Computed values

Co3PdSb4 [P63/mmc]
functional: r²SCAN
shear elastic modulus: 63 GPa
E-modulus: 158 GPa

Cr2PtRb2Te4 [#69]
functional: r2SCAN+rVV10
shear elastic modulus: 10 GPa
E-modulus: 26 GPa

FeGeSi [P4/nmm]
functional: r²SCAN
shear elastic modulus: 110 GPa
E-modulus: 260 GPa

CrMgAs [#129]
functional: r2SCAN+rVV10
shear elastic modulus: 44 GPa
E-modulus: 111 GPa

coulsonite (V2FeO4)
functional: r2SCAN+U+rVV10
shear elastic modulus: 53 GPa
E-modulus: 144 GPa

HfSc3H8 [#65]
functional: r²SCAN
shear elastic modulus: 74 GPa
E-modulus: 182 GPa

CrCoF7 [#12]
functional: r2SCAN+U+rVV10
shear elastic modulus: 30 GPa
E-modulus: 73 GPa

In2NiV5 [#140]
functional: r²SCAN
shear elastic modulus: 65 GPa
E-modulus: 160 GPa

NbYSrBaO6 [#86]
functional: r²SCAN
shear elastic modulus: 74 GPa
E-modulus: 191 GPa

V3Mg5O8 [#166]
functional: r2SCAN+U
shear elastic modulus: 123 GPa
E-modulus: 298 GPa

Ti12Mn12N5 [F-43m]
functional: r²SCAN
shear elastic modulus: 108 GPa
E-modulus: 246 GPa

MgBaSbBr [#129]
functional: r²SCAN
shear elastic modulus: 17 GPa
E-modulus: 44 GPa

Ni2CuO3 [#12]
functional: r2SCAN+U
shear elastic modulus: 79 GPa
E-modulus: 208 GPa

HfYLaBaO6 [#4]
functional: r²SCAN
shear elastic modulus: 76 GPa
E-modulus: 196 GPa

NiRuCl6 [R3]
functional: r2SCAN+U+rVV10
shear elastic modulus: 13 GPa
E-modulus: 33 GPa

Pt4PdMn5 [#12]
functional: r²SCAN
shear elastic modulus: 91 GPa
E-modulus: 232 GPa

gamma′-PtFe3N
functional: r²SCAN
shear elastic modulus: 75 GPa
E-modulus: 202 GPa

Co4MnTiGe2 [#141]
functional: r²SCAN
shear elastic modulus: 106 GPa
E-modulus: 272 GPa

RbCdAs [Pnma]
functional: r2SCAN+rVV10
shear elastic modulus: 24 GPa
E-modulus: 60 GPa

cubic perovskite CoSrO3
functional: r²SCAN
shear elastic modulus: 74 GPa
E-modulus: 192 GPa

Mn2GeWO6 [#14]
functional: r2SCAN+U
shear elastic modulus: 81 GPa
E-modulus: 215 GPa

Ta3TiO6 [#148]
functional: r2SCAN+U+rVV10
shear elastic modulus: 83 GPa
E-modulus: 216 GPa

Nb4GaC2 [Cmcm]
functional: r²SCAN
shear elastic modulus: 108 GPa
E-modulus: 279 GPa

GaZnAsPo [#186]
functional: r²SCAN
shear elastic modulus: 29 GPa
E-modulus: 74 GPa

NiVB [#189]
functional: r²SCAN
shear elastic modulus: 161 GPa
E-modulus: 404 GPa

AlCu5Na2Cs4F24 [#2]
functional: r2SCAN+U
shear elastic modulus: 23 GPa
E-modulus: 60 GPa

MnTi8B18 [#166]
functional: r²SCAN
shear elastic modulus: 250 GPa
E-modulus: 562 GPa

Ir8Fe [#139]
functional: r²SCAN
shear elastic modulus: 205 GPa
E-modulus: 512 GPa

SnInV6 [#38]
functional: r²SCAN
shear elastic modulus: 69 GPa
E-modulus: 173 GPa

Al3Ni2Y [#191]
functional: r²SCAN
shear elastic modulus: 78 GPa
E-modulus: 194 GPa

Sn4Pd4CoZr4 [#215]
functional: r²SCAN
shear elastic modulus: 58 GPa
E-modulus: 151 GPa

Mn2Sr2NCl5 [#113]
functional: r2SCAN+U+rVV10
shear elastic modulus: 17 GPa
E-modulus: 44 GPa